Simulation summary

r²SCAN gives C substituting for N (site 2 of 6) in In3GaAl2N6 (space group P1) (1 in 12) a substitution energy E_sub of 3.75 eV. PBE gives Ge substituting for Bi in Li6SbBi (space group #166) (-0.5% (0001) biaxial strain ({111} of the parent cubic lattice), 1 out of 4 replaced) (remark: doubtful) a total magnetic moment per cell of 0.477 μB and a largest on-site spin moment of 0.064 μB. LDA predicts that TaMoSSe3 (space group #156) (remark: doubtful) has a density of electronic states g(E) within roughly 0.4 eV on either side of the Fermi level of 0.365 states/eV per atom. PBE gives a (010)-oriented surface of C54 titanium disilicide (slab thickness = 10.3 Å) a density of electronic states g(E) within roughly 0.2 eV on either side of the Fermi level of 0.576 states/eV per atom. PBEsol predicts that a (100)-oriented surface of Ti3MoN2 (space group #44) (slab thickness = 4.2 Å) has a density of electronic states g(E) within roughly 0.2 eV on either side of the Fermi level of 0.840 states/eV per atom. PBE gives a (010)-oriented surface of Be3ZnSTeSe2 (space group #8) (slab thickness = 7.6 Å) an average nearest-neighbor distance ⟨dNN⟩ of 2.168 Å, a film thickness measured between the outermost atomic centers of 6.922 Å and a shortest interatomic distance of 1.981 Å. PBEsol predicts that Ge2SnSiO8 (space group Pmmm) has a formation energy per atom of -1.95 eV/atom. HSE06@PBE predicts that an isolated sheet of SnGeSeTe (space group #6) (1 layer thick) (remark: doubtful) has an EA of 3.94 eV. PBE gives a neutral vacancy on the O sublattice in scheelite-type zirconium germanate (24-atom supercell, referenced to the pure elements) (remark: doubtful: it includes the strain energy of another functional's geometry) a formation energy E_f of 3.56 eV. PBE+D3(BJ) gives an isolated sheet of Hf2ZrTi2S10 (space group #5) (1 layer thick) an average nearest-neighbor distance ⟨dNN⟩ of 2.464 Å, a thickness between the outermost atoms of 2.910 Å, a unit-cell parameter a of 6.120 Å and a length of lattice vector b of 17.66 Å. r²SCAN predicts that Mo3VS8 (space group #187) has a density of electronic states g(E) within roughly 0.4 eV on either side of the Fermi level of 0.086 states/eV per atom, a DOS spin polarization near EF of -33.64 % and a largest on-site spin moment of 0.972 μB. r²SCAN gives the (11-20) surface of NaYbS2 (space group R-3m) (7.7 Å film) a surface energy γ of 0.93 J/m2.